Task: estimate the RS-DDH result for InCaP in P3m1.
Answer: calculated smallest direct gap 1.401 eV